Calculated properties

At the rSCAN level, HfTiV2O8 in C222 (remark: doubtful: it includes the strain energy of another functional's geometry) shows an energy of mixing from TiVO4 and HfVO4 in the I-4m2 structure of 0.466 meV/atom.